| Crystal | Space group | System | Method | Remark | Result | lab value |
|---|---|---|---|---|---|---|
| Si₃C₂Ge | C222₁ | (110) face, 9.1 Å film | HSE06@PBE | - | conduction band minimum below the vacuum level 3.92 eV | - |
| O3-NaCoO2 | R-3m | (11-20) surface, 5.9 Å film | MACE-MPA-0 (machine-learned potential) | - | γ_surf 0.92 J/m^2 | - |
| β-Si₃N₄ | - | neutral Liᵢ center, 42-atom cell, N-rich | DFT (PBEsol) | - | E_f 2.03 eV | - |
| VSi₂ | - | (0001) slab, about 8 Å thick | DFT (r2SCAN) | - | average DOS within approximately ±0.2 eV of the Fermi level 0.356 states/eV per atom; DOS spin polarization near E_F -15.38 %; largest on-site spin moment 1.336 Bohr magnetons | - |
| PtNiGeSi | Pmn2₁ | (100) face, 5.3 Å film | DFT (r2SCAN) | - | electron work function 4.74 eV | - |
| GaInS₃ | R3̄ | - | DFT (r2SCAN) | - | hole effective mass (harmonic mean over directions) 0.645 m_0 | - |
| BAlAsBi | R3m | (11-20) surface, 3.9 Å film | HSE06@PBE | - | conduction band minimum below the vacuum level 3.53 eV | - |
| HfTi₂TaNb₂N₆ | Pmm2 | - | DFT (r2SCAN) | - | average DOS within approximately ±0.4 eV of the Fermi level 0.377 states/eV per atom; HfTi₂Nb₃N₆–HfTi₂Ta₃N₆ mixing energy (Pmm2 endmembers as reference) 5.532 meV/atom | - |
| ZrTiSi₂O₈ | P4̄m2 | - | SevenNet-l3i5 (machine-learned potential) | - | volume per atom 22.5 Å^3/atom | - |
| Cu₂ZnSnSe₃S | P1 | - | PET-OMAD-S+D3(BJ) (machine-learned potential) | - | enthalpy of formation -0.36 eV atom⁻¹ | - |
| KFe₂As₂ | I4/mmm | (101) face, 7.2 Å film | DFT (PBE) | - | electron work function 3.91 eV | - |
| BaSr3Sc2Nb2O12 | P4mm | - | DFT (LDA) | doubtful: it includes the strain energy of another functional's geometry | enthalpy of formation -3.41 eV atom⁻¹ | - |
| Ti₂HfCN₂ | P3m1 | P_N center (next to 3 Hf and 3 Ti), 25% P | DFT (r2SCAN) | - | a-axis length 3.167 Å; c-axis lattice parameter 7.886 Å; average distance from the impurity site to the 6 nearest atoms 2.567 Å; relative variation of the volume per atom 8.910 % | - |
| ZrTiN | Pmn2₁ | (100) face, 4.8 Å film | PET-OMat-S (machine-learned potential) | - | γ_surf 2.12 J/m^2 | - |
| Ge₅SiN₈ | R3̄m | neutral V_Ge center (6-fold site), 28-atom cell, from the pure elements | DFT (PBEsol) | - | E_f 7.57 eV | - |
| CoRu | P4/mmm | - | PET-OMat-S (machine-learned potential) | - | ΔH_mix from the Fm3̄m end members Co and Ru 111.6 meV/atom | - |
| MgCdZnO₃ | P3m1 | - | MACE-MPA-0+D3(BJ) (machine-learned potential) | - | bulk modulus K 111 GPa | - |
| PbS | - | (110) film, about 8 Å thick, with Sn for the outermost Pb | rev-vdW-DF2 | - | VBM depth below vacuum 5.17 eV | - |
| Sn₄Si₃Ge | Cm | - | hybrid DFT (HSE06) | doubtful: it includes the strain energy of another functional's geometry | SnGe–SnSi mixing energy (Imm2 endmembers as reference) 4.148 meV/atom | - |
| ZrN | P-3m1 | O substituting for N, 1 in 18 | SCAN | doubtful: it includes the strain energy of another functional's geometry | energy of substitution -1.61 eV | - |
| MgHg₄Te₅ | I4̄m2 | Sb_Te center (site 2 of 3), 10% Sb | DFT (PBEsol) | - | theoretical energy of the lowest unoccupied state relative to the highest occupied state 0.000 eV | - |
| Mg₃ZnSe₃S | P4/mmm | - | SevenNet-l3i5 (machine-learned potential) | - | bulk modulus K 69 GPa | - |
| Pb4HfZrTi2O12 | I4mm | - | SevenNet-l3i5 (machine-learned potential) | - | bulk modulus K 90 GPa | - |
| L12 AuAg₃ | Pm3̄m | (111) face, 4.7 Å film | LDA (VWN) | doubtful | average DOS within approximately ±0.2 eV of the Fermi level 0.255 states/eV per atom | - |
| Ti₂ZrCN₂ | I4mm | P_N center (next to 2 Ti and 4 Zr), 1 in 10 | DFT (PBEsol) | - | energy of substitution 4.48 eV | - |
| Ni₃Sn₄ | C2/m | (001) face, 15.3 Å film | DFT (PBE) | - | average nearest-neighbor distance ⟨d_NN⟩ 2.580 Å; film thickness t from the outermost nuclear positions 13.33 Å; closest atom–atom distance 2.487 Å | - |
| NiAl₂In | P2/m | - | DFT (PBE) | - | volumetric mass density 5.566 g/cm³; average nearest-neighbor distance ⟨d_NN⟩ 2.631 Å; a-axis length 5.269 Å; b-axis length 3.073 Å; c-axis lattice parameter 8.566 Å; β angle of the conventional unit cell 101.9 deg | - |
| MgZnGe2O6 | R3 | Al substituting for Ge (site 1 of 2), 1 in 8 | DFT (LDA) | - | net spin magnetic moment per cell 0.975 Bohr magnetons; largest on-site spin moment 0.060 Bohr magnetons | - |
| Al2PAs | R3m | (11-20) surface, 9.9 Å film | DFT (LDA) | doubtful: it includes the strain energy of another functional's geometry | γ_surf 0.99 J/m^2 | - |
| brucite-type H₂MnO₂ | - | - | rev-vdW-DF2 | not the ground state | largest on-site spin moment 4.501 Bohr magnetons | ordered moment 4.9 μB (trigonal, for Mn, 4.2 K) |
| CsNaH2O2 | Pm | - | PBE+D4 | - | volume per atom 19.0 Å^3/atom | - |
| TiSiO4 | P2 | - | DFT (LDA) | - | enthalpy of formation -3.10 eV atom⁻¹ | - |